Simulation summary

When orthorhombic GaVHf (space group Imma) is calculated with r2SCAN, the lattice constant a is 4.999 Å, the lattice constant b is 5.264 Å and the lattice constant c is 7.477 Å.